Within r²SCAN, Hg3AsI3 (Pm) is found to have a volume of 38 Å³ per atom.